Calculated properties

Calculations on pyrite-type SiO₂ (space group Pa3̄) with LDA yield a Hill-averaged Poisson ratio of 0.213, a polycrystalline longitudinal sound velocity of 11.99 km s⁻¹, a polycrystalline shear wave velocity of 7.240 km s⁻¹ and a θ_D from elastic constants of 1234 K. As measured, SiO2 (amorphous) has a Poisson's ratio of 0.17 (glass), a longitudinal speed of sound of 5.96 km/s (typical value for silica optical fibre) and a Debye temperature of 492 K (low-temperature limit). As measured, SiO2 (amorphous, fused silica) has a transverse speed of sound of 3.8 km/s.

With r²SCAN, we obtain for ordered HfIrCoIn₀.₅Ga₀.₅ (space group I4̄) a magnetic moment of 0.26 Bohr magnetons per atom.

With DD-RSH-CAM, we obtain for the strontium scandium hafnium oxide SrSc₂HfO₆ (space group R3̄) a calculated bandgap energy of 7.61 eV.

Calculations on Ba2TlPCl2 (space group P-6m2) (+1.5% biaxial strain in the (0001) plane) with LDA (remark: doubtful) yield a m_h* (harmonic average over directions) of 1.016 m_e.

With AM05, we obtain for intermetallic Sr₆AgIn (space group I4/mmm) (uniaxial strain ε = +0.75% along [110]) a calculated bandgap energy of 0.00 eV.

Calculations on intermetallic CrNi₅ (space group P4/mmm) with PBEsol yield a length of lattice vector a of 2.439 Å, a c-axis lattice parameter of 10.54 Å, a density ρ of 9.149 g/cm^3 and a mean nearest-neighbour distance of 2.439 Å.

Calculations on In4Se3S2 (space group C2/m) with PET-OMat-S (machine-learned potential) (remark: without LO-TO splitting) yield a highest Γ-point phonon frequency of 232 cm⁻¹.

With PBEsol+DMFT, we obtain for VZnGa (space group P63/mmc) (at 3 GPa) a maximum dynamically screened moment of a d shell in the paramagnetic state of 1.257 μ_B, an instantaneous d-shell moment (maximum over sites) of 2.287 μ_B and a quasiparticle mass renormalisation of 2.454.